Calculated properties

tetragonal CuZn2AlS4 (space group I-42m) | r2SCAN | principal EFG component Vzz at the S site: -2.85 ×10²¹ V/m² | EFG asymmetry parameter η at the S site: 0.68 | modulus of the sulfur nuclear quadrupole coupling e²Qq/h: 4.78 MHz | highest pure quadrupole resonance frequency of sulfur: 2.56 MHz
trigonal LiAgHfCl6 (space group P-31c) | r2SCAN | principal EFG component Vzz at the Li site: -0.005 ×10²¹ V/m² | EFG asymmetry parameter η at the Li site: 0.00 | modulus of the lithium nuclear quadrupole coupling e²Qq/h: 0.0049 MHz | highest pure quadrupole resonance frequency of lithium: 0.0024 MHz | principal EFG component Vzz at the Ag site: -0.54 ×10²¹ V/m² | EFG asymmetry parameter η at the Ag site: 0.00
tetragonal MnCmO4 (space group I41/amd) | r2SCAN+U | principal EFG component Vzz at the Mn site: -3.78 ×10²¹ V/m² | EFG asymmetry parameter η at the Mn site: 0.00 | modulus of the manganese nuclear quadrupole coupling e²Qq/h: 30.1 MHz | highest pure quadrupole resonance frequency of manganese: 9.04 MHz | principal EFG component Vzz at the O site: 8.04 ×10²¹ V/m² | EFG asymmetry parameter η at the O site: 0.14
monoclinic Au6AlGe2 (space group C2/m) | r2SCAN | principal EFG component Vzz at the Al site: 1.93 ×10²¹ V/m² | EFG asymmetry parameter η at the Al site: 0.42 | modulus of the aluminum nuclear quadrupole coupling e²Qq/h: 6.83 MHz | highest pure quadrupole resonance frequency of aluminum: 1.99 MHz | principal EFG component Vzz at the Ge site: -5.88 ×10²¹ V/m² | EFG asymmetry parameter η at the Ge site: 0.85
tetragonal CaY2Sb2 (space group P4/mbm) | r2SCAN+rVV10 | principal EFG component Vzz at the Ca site: -1.01 ×10²¹ V/m² | EFG asymmetry parameter η at the Ca site: 0.00 | modulus of the calcium nuclear quadrupole coupling e²Qq/h: 0.997 MHz | highest pure quadrupole resonance frequency of calcium: 0.214 MHz | principal EFG component Vzz at the Y site: -3.88 ×10²¹ V/m² | EFG asymmetry parameter η at the Y site: 1
triclinic CoSc6Br10 (space group P-1) | r2SCAN+rVV10 | principal EFG component Vzz at the Co site: 12.2 ×10²¹ V/m² | EFG asymmetry parameter η at the Co site: 0.05 | modulus of the cobalt nuclear quadrupole coupling e²Qq/h: 124 MHz | highest pure quadrupole resonance frequency of cobalt: 26.5 MHz
XeF2 (space group I4/mmm) | r2SCAN+rVV10 | principal EFG component Vzz at the Xe site: 244 ×10²¹ V/m² | EFG asymmetry parameter η at the Xe site: 0.00 | modulus of the xenon nuclear quadrupole coupling e²Qq/h: 671 MHz | highest pure quadrupole resonance frequency of xenon: 336 MHz | principal EFG component Vzz at the F site: 23.3 ×10²¹ V/m² | EFG asymmetry parameter η at the F site: 0.00
tetragonal ZrTi2ZnC (space group P4/mmm) | r2SCAN | principal EFG component Vzz at the C site: 0.23 ×10²¹ V/m² | EFG asymmetry parameter η at the C site: 0.09
orthorhombic BaRhS2 (space group Cmcm) | r2SCAN+rVV10 | principal EFG component Vzz at the Ba site: -7.91 ×10²¹ V/m² | EFG asymmetry parameter η at the Ba site: 1 | modulus of the barium nuclear quadrupole coupling e²Qq/h: 45.2 MHz | highest pure quadrupole resonance frequency of barium: 26.0 MHz | principal EFG component Vzz at the Rh site: -3.01 ×10²¹ V/m² | EFG asymmetry parameter η at the Rh site: 0.78
MgNiF4 (space group Cmmm) | r2SCAN+U | principal EFG component Vzz at the Mg site: 0.69 ×10²¹ V/m² | EFG asymmetry parameter η at the Mg site: 0.46 | modulus of the magnesium nuclear quadrupole coupling e²Qq/h: 3.30 MHz | highest pure quadrupole resonance frequency of magnesium: 0.954 MHz | principal EFG component Vzz at the Ni site: -1.08 ×10²¹ V/m² | EFG asymmetry parameter η at the Ni site: 0.25
tetragonal PH4I (space group P4/nmm) | r2SCAN+rVV10 | principal EFG component Vzz at the P site: -0.20 ×10²¹ V/m² | EFG asymmetry parameter η at the P site: 0.00 | principal EFG component Vzz at the H site: 1.57 ×10²¹ V/m² | EFG asymmetry parameter η at the H site: 0.01 | modulus of the hydrogen nuclear quadrupole coupling e²Qq/h: 0.109 MHz | highest pure quadrupole resonance frequency of hydrogen: 0.082 MHz
rhombohedral ScAlCr2S6 (space group R3) | r2SCAN | principal EFG component Vzz at the Sc site: 0.039 ×10²¹ V/m² | EFG asymmetry parameter η at the Sc site: 0.00 | modulus of the scandium nuclear quadrupole coupling e²Qq/h: 0.207 MHz | highest pure quadrupole resonance frequency of scandium: 0.044 MHz | principal EFG component Vzz at the Al site: 0.24 ×10²¹ V/m² | EFG asymmetry parameter η at the Al site: 0.00